Calculated properties

formula & symmetry & system & theory & CBM depth below vacuum [eV] \\
\hline
GeP (germanium phosphide) & C2/m & 2D slab, 2 layers & PBE0@PBE & 3.60 \\
(11$\bar{2}$0)-oriented SbPbAsO$_{6}$ surface & P312 & 7.8 Å film & DFT (PBEsol) & 4.58 \\
(11$\bar{2}$0)-oriented GeSi$_{3}$C$_{3}$Sn surface & R3m & 6.7 Å film & DFT (PBEsol) & 4.35 \\
(11$\bar{2}$0)-oriented TaSiC$_{2}$ surface & R3m & 6.4 Å film & DFT (r2SCAN) & 4.05 \\
AlBP$_{2}$ & - & 2D slab & DFT (PBEsol) & 3.67 \\
MgZnF4 & Cmmm & (100) surface, 13.4 Å film & PBE0@PBE & 3.85 \\
(100)-oriented ordered Ga$_{0.5}$Al$_{0.5}$N surface & Pmn2$_{1}$ & 4.8 Å film & DFT (LDA) & 4.23 \\
WS$_{3}$ (tungsten trisulfide) & P4/ncc & 2D slab, 3 layers & PBE+D3(BJ) & 4.79 \\